Simulation summary

When the reaction Al(C2H5)(dmap)* → Al(C2H5)* + dmap* on Al-terminated Ni2Al3(10-11) (dmap: 1-dimethylamino-2-propoxide) is calculated with harmonic transition-state theory on optB88-vdW//rev-vdW-DF2 (remark: the same calculation in rev-vdW-DF2 missed its lab check on barriers; DFT didn't follow the whole path), the log10 of the forward rate coefficient in s⁻¹ at 200 °C is 4.5, the log10 of the forward rate coefficient in s⁻¹ at 300 °C is 6.0, the log10 of the forward rate coefficient in s⁻¹ at 400 °C is 7.0 and the log10 of the reverse rate constant in s⁻¹ at 300 °C, per site at unit coverages is 4.5.
When CH3CCH* + O* → CH2CCH* + OH* on Ir(100) is calculated with harmonic transition-state theory on optB88-vdW//rev-vdW-DF2 (remark: the same calculation in rev-vdW-DF2 missed its lab check on barriers), the log10 of the forward rate constant in s⁻¹ at 200 °C, per site at unit coverages is 1.9, the log10 of the forward rate constant in s⁻¹ at 300 °C, per site at unit coverages is 3.7, the log10 of the forward rate constant in s⁻¹ at 400 °C, per site at unit coverages is 5.1 and the log10 of the reverse rate constant in s⁻¹ at 300 °C, per site at unit coverages is 3.3.
We ran harmonic transition-state theory on rev-vdW-DF2 on chlorine transfer from adsorbed SiClI2 to the Si-terminated HfSi(210) surface (b < c < a setting) to form adsorbed SiI2 (remark: this method missed its lab check on barriers; only an estimate, as no saddle converged) and found that its log10 of the forward rate coefficient in s⁻¹ at 200 °C is 10.5, its log10 of the forward rate coefficient in s⁻¹ at 300 °C is 10.9, its log10 of the forward rate coefficient in s⁻¹ at 400 °C is 11.1 and its log10 of the reverse rate constant in s⁻¹ at 300 °C, per site at unit coverages is 6.5.
When the reaction CHC* → C2* + H* on Al-terminated NiAl(100) is calculated with harmonic transition-state theory on rev-vdW-DF2 (remark: this method missed its lab check on barriers), the log10 of the forward rate coefficient in s⁻¹ at 200 °C is 1.5, the log10 of the forward rate coefficient in s⁻¹ at 300 °C is 3.5, the log10 of the forward rate coefficient in s⁻¹ at 400 °C is 5.0 and the log10 of the reverse rate constant in s⁻¹ at 300 °C, per site at unit coverages is 4.5.
We ran harmonic transition-state theory on RPBE//rev-vdW-DF2 on the reaction HCHO* → CH2* + O* on Mo(110) precovered with 1.1 PhMe per nm² (1.75 nm² cell) and found that its log10 of the forward rate coefficient in s⁻¹ at 200 °C is 9.2, its log10 of the forward rate coefficient in s⁻¹ at 300 °C is 9.9, its log10 of the forward rate coefficient in s⁻¹ at 400 °C is 10.4 and its log10 of the reverse rate constant in s⁻¹ at 300 °C, per site at unit coverages is -3.9.
We ran harmonic transition-state theory on optB88-vdW//rev-vdW-DF2 on Si2Cl6* dissociation into SiCl2SiCl3* and Cl* on Si-terminated NbSi2(10-12) with 13.7 preadsorbed F atoms per nm² (periodic surface cell of 1.53 square nanometres) (remark: the same calculation in rev-vdW-DF2 missed its lab check on clean surfaces' barriers; the surface itself rearranges; may include a further rebuilding of the surface; may be too fast, as any rise to the separated fragments isn't counted) and found that its log10 of the forward rate coefficient in s⁻¹ at 200 °C is -9.6, its log10 of the forward rate coefficient in s⁻¹ at 300 °C is -5.8, its log10 of the forward rate coefficient in s⁻¹ at 400 °C is -3.2 and its log10(reaction probability per collision from the gas) at 300 °C, site blocking by the layer ignored is -16.5.
When the dissociation of adsorbed CH2CNH into adsorbed CHCNH and H on Pt(111) is calculated with harmonic transition-state theory on optB88-vdW//rev-vdW-DF2 (remark: the same calculation in rev-vdW-DF2 missed its lab check on barriers), the log10 of the forward rate coefficient in s⁻¹ at 200 °C is 6.4, the log10 of the forward rate coefficient in s⁻¹ at 300 °C is 7.7, the log10 of the forward rate coefficient in s⁻¹ at 400 °C is 8.6, the log10 of the reverse rate constant in s⁻¹ at 300 °C, per site at unit coverages is 6.2 and the log10 of the reaction probability per gas-surface collision at 300 °C is 0.0.
We ran harmonic transition-state theory on RPBE//rev-vdW-DF2 on Si2H6* + Cl* → SiH3SiH2* + HCl* on Si-terminated NiSi2(111) with a Cl precoverage of 8.7 per nm² (periodic surface cell of 1.15 square nanometres) (remark: the surface itself rearranges; the layer rearranges into a higher form than its reference, and a lower one may exist; the barrier may be too high, as the path starts above the reactants' lowest state; a lower path, on which other bonds change too, may exist) and found that its log10 of the forward rate constant in s⁻¹ at 200 °C, per site at unit coverages is -26.7, its log10 of the forward rate constant in s⁻¹ at 300 °C, per site at unit coverages is -20.2, its log10 of the forward rate constant in s⁻¹ at 400 °C, per site at unit coverages is -15.6 and its log10 of the reverse rate constant in s⁻¹ at 300 °C, per site at unit coverages is -11.9.
We ran harmonic transition-state theory on RPBE//rev-vdW-DF2 on the reaction Al(N(CH3)2)(Cp)* → Al(N(CH3)2)* + (Cp)* on Al-terminated D023-ZrAl3(110) and found that its log10 of the forward rate coefficient in s⁻¹ at 200 °C is 7.8, its log10 of the forward rate coefficient in s⁻¹ at 300 °C is 8.7, its log10 of the forward rate coefficient in s⁻¹ at 400 °C is 9.4 and its log10 of the reverse rate constant in s⁻¹ at 300 °C, per site at unit coverages is 10.9.
When the reaction ScCp2Cl* → ScCp2* + Cl* on Al/Sc-terminated Al3Sc(111) precovered with 15.3 Al per nm² (periodic surface cell of 2.03 square nanometres) is calculated with harmonic transition-state theory on optB88-vdW//rev-vdW-DF2 (remark: the same calculation in rev-vdW-DF2 missed its lab check on clean surfaces' barriers; the surface itself rearranges; the layer rearranges into a higher form than its reference, and a lower one may exist; only an estimate, as no saddle converged; may be too fast, as any rise to the separated fragments isn't counted), the log10 of the forward rate coefficient in s⁻¹ at 200 °C is 4.4, the log10 of the forward rate coefficient in s⁻¹ at 300 °C is 5.9, the log10 of the forward rate coefficient in s⁻¹ at 400 °C is 6.9 and the log10 of the reaction probability per gas-surface collision at 300 °C is 0.0.
When the reaction SiH3Cl* → SiH3* + Cl* on Ni-terminated δ-Ni2Si(100) (axes b < a < c) precovered with 13.4 Si per nm² (1.05 nm² cell) is calculated with harmonic transition-state theory on RPBE//rev-vdW-DF2 (remark: the reactant is unbound in this method, so this means little), the log10 of the forward rate coefficient in s⁻¹ at 200 °C is 4.8, the log10 of the forward rate coefficient in s⁻¹ at 300 °C is 6.0 and the log10 of the forward rate coefficient in s⁻¹ at 400 °C is 6.9.
We ran harmonic transition-state theory on r²SCAN+rVV10//rev-vdW-DF2 on the reaction HfHCp(NH)* → HfH(NH)* + (Cp)* on Hf/N-terminated HfN(100) (remark: the same calculation in rev-vdW-DF2 missed its lab check on barriers; the saddle has no imaginary mode on a rigid slab; a much lower path may exist; DFT didn't follow the whole path) and found that its log10 of the forward rate coefficient in s⁻¹ at 200 °C is -4.0, its log10 of the forward rate coefficient in s⁻¹ at 300 °C is -1.0, its log10 of the forward rate coefficient in s⁻¹ at 400 °C is 1.1 and its log10 of the reverse rate constant in s⁻¹ at 300 °C, per site at unit coverages is 6.0.